Computed values

At the AM05 level, a neutral vacant S site (next to 3 Cr and 1 In) in AuInCr4S8 (F-43m) (28-atom supercell, elemental reference states) (remark: doubtful: it includes the strain energy of another functional's geometry) shows a formation energy E_f of 2.58 eV. According to BEEF-vdW, a neutral vacant Sn site (10-fold site) in AgSn5 (Fmmm) (24-atom host supercell, Ag-rich regime) (remark: doubtful: it includes the strain energy of another functional's geometry) has a formation energy E_f of -0.04 eV.